[MACE-MPA-0 (machine-learned potential)] Ca₂ScO₃ [Immm]: K_0 = 104 GPa
[SevenNet-0 (machine-learned potential)] SrRh2SiAs [I4mm]: K_0 = 96 GPa
[MACE-MPA-0 (machine-learned potential)] ordered BeZn₀.₇₅Cd₀.₂₅S₀.₅Te₁.₅ [Fmm2]: K_0 = 54 GPa
[r2SCAN] NbPd₂ [Fmmm]: K_0 = 208 GPa
[SevenNet-0 (machine-learned potential)] Na₉Ag₃Sb₄O₁₆ [P2]: K_0 = 49 GPa
[PET-OMAD-S (machine-learned potential)] ordered ZnP₀.₅Sb₀.₇₅As₀.₇₅ [P1]: K_0 = 59 GPa
[PET-MAD-S 1.6 (machine-learned potential)] Sc₄SnGeN [Cmcm]: K_0 = 90 GPa
[PET-MAD-S 1.6 (machine-learned potential)] ordered RbBe₄As₂.₅P₀.₅ [P2/m]: K_0 = 58 GPa
[SevenNet-0 (machine-learned potential)] Cu₃AgIn₄Te₈ [Cm]: K_0 = 39 GPa
[PET-MAD-S 1.6 (machine-learned potential)] CaZn₃Al [I4mm]: K_0 = 61 GPa
[SevenNet-l3i5 (machine-learned potential)] Cr₅Al [Cmmm]: K_0 = 191 GPa
[PBEsol] Zr₂Ta₃Ir [P6₃/mmc]: K_0 = 191 GPa
[PBEsol] Ba₄Cu₃ [C2/m]: K_0 = 18 GPa
[PET-OMAD-S (machine-learned potential)] ordered In₀.₂Al₀.₈P₀.₂Sb₀.₈ [I4̄]: K_0 = 54 GPa
[PBEsol] ordered K₃Zn₀.₅Cd₀.₅H₅ [I4̄2m]: K_0 = 18 GPa
[SevenNet-l3i5 (machine-learned potential)] K₂Cd₂SSe₂ [C2/m]: K_0 = 18 GPa
[PET-OMat-S (machine-learned potential)] MgAg₂GeSe₄ [I4̄]: K_0 = 45 GPa
[PET-OMat-S (machine-learned potential)] KTlCl₂ [Fm3̄m]: K_0 = 21 GPa
[PBEsol] ordered Hf₁.₅Zr₁.₅ZnO [Cm]: K_0 = 152 GPa
[r2SCAN] Ca4Bi2AsPO12 [Cm]: K_0 = 72 GPa
[r2SCAN] Cs₃Rb₂CuBi₂ [R3̄m]: K_0 = 14 GPa
[SevenNet-l3i5 (machine-learned potential)] MoAl [P4/nmm]: K_0 = 159 GPa
[MACE-MPA-0 (machine-learned potential)] FePd2Pt2 [Cm]: K_0 = 202 GPa
[SevenNet-0 (machine-learned potential)] Ge₂TiSiO₈ [Pmmm]: K_0 = 221 GPa
[r2SCAN] GdAgSi [P6̄2m]: K_0 = 91 GPa
[PBEsol] RuPt₈ [I4/mmm]: K_0 = 294 GPa
[PBEsol] Cr₃Pt₃Au₂ [Cmmm] (remark: not the ground state): K_0 = 171 GPa
[PBEsol] Ca₃Sn [P6₃/mmc]: K_0 = 32 GPa
[LDA] SnGeTe₃ [Ima2]: K_0 = 33 GPa
[PET-OMat-S (machine-learned potential)] NiAgBi₂ [P3̄m1]: K_0 = 64 GPa
[HSE06] MgHg₂STe₂ [P1]: K_0 = 44 GPa
[PET-OMAD-S (machine-learned potential)] Ti₄TaRu₃Cu₂ [R3m]: K_0 = 180 GPa